Crystal, Symmetry, System, Theory, Remark, Result
beta-PbO2, P42/mnm, "+3% biaxial strain in the (001) plane, other dimensions held", WC, -, strain energy Es 18.04 meV atom⁻¹; half-trace of the in-plane stress tensor (compression negative) 6.306 GPa
Mg₂SnF₆, P6̄2m, "ε = +1% along [0001], all other strain components zero", PET-OMat-S (machine-learned potential), -, strain energy Es 0.432 meV atom⁻¹; tension-positive uniaxial stress 0.970 GPa
Te, P3121, "+2.4% uniaxial strain along [0001], other dimensions held", r2SCAN, -, strain energy Es 3.805 meV atom⁻¹; tension-positive uniaxial stress 1.421 GPa
ZnGa2Se4, Fd-3m, -3% uniaxial strain along [110], PET-OMat-S (machine-learned potential), -, strain energy Es 4.328 meV atom⁻¹; tension-positive uniaxial stress -2.073 GPa
Al₃Sb₂As, Cmcm, -2.4% uniaxial strain parallel to [001], PET-MAD-S 1.6 (machine-learned potential), -, strain energy Es 3.148 meV atom⁻¹; tension-positive uniaxial stress -1.910 GPa
wurtzite CdS, P6₃mc, [0001]–[112̄0] shear strain: +4.5%, r2SCAN, -, strain energy Es 2.364 meV atom⁻¹; stress in shear 0.658 GPa
V3W5, Im-3m, "+2.4% uniaxial strain along [111], other dimensions held", r2SCAN, doubtful, strain energy Es 9.718 meV atom⁻¹
BaCaAl4O8, Pm, -0.75% biaxial strain in the (100) plane, rigid-ion Morse (force field), -, strain energy Es 0.998 meV atom⁻¹; half-trace of the in-plane stress tensor (compression negative) -1.961 GPa